Computed values

[rVV10] TaW3S4Se4 [Cm]: E_f = -0.74 eV per atom
[DFT-r2SCAN] In3Se2S2 [#74]: E_f = -0.65 eV per atom